Calculated properties

Calculations on gaseous ReMe⁻ (sextet, anion of: methylrhenium) with PBE0-D3(BJ)//ωB97X-D3(BJ) (remark: the quartet is spin-contaminated, so the true gap may differ much) yield an electronic energy of the quartet relative to the sextet of 0.44 eV. Calculations on gaseous ReCl3⁻ (sextet, anion of: rhenium trichloride) with B2GP-PLYP-D3(BJ)//ωB97X-D3(BJ) (remark: a ground state's spin is unsure; the ion may have a lower form) yield an electronic energy of the quartet relative to the sextet of 0.05 eV. Calculations on gaseous Fe(iPr-amd) (name: (N,N'-diisopropylacetamidinato)iron) with r2SCAN-D4//ωB97X-D3(BJ) (remark: the quartet is spin-contaminated, so the true gap may differ much; a ground state's spin is unsure) yield an electronic energy of the quartet relative to the sextet of 0.22 eV.